We ran ωB97M-V//PBE0-D3(BJ) on the gas-phase reaction Ru(CO)4(NCMe) → Ru(CO)4 + MeCN (NCMe: acetonitrile) (remark: this method missed its lab check) and found that its Gibbs free energy of reaction at 500 K and 1 bar is 0.0 kJ mol⁻¹.